DFT results

With r²SCAN, we obtain for Al3NiPt4 (I4/mmm) (remark: doubtful: the cell and its end members may not have kept one structure) an energy of mixing from NiPt and AlPt in the P4/mmm structure of -96.88 meV/atom.